Compound & Space group & System & Theory & CBM depth below vacuum [eV] \\
\hline
monoclinic Ba2LaO6Sb & C2/m & (010) face, slab thickness = 9.1 Å & rev-vdW-DF2 & 3.59 \\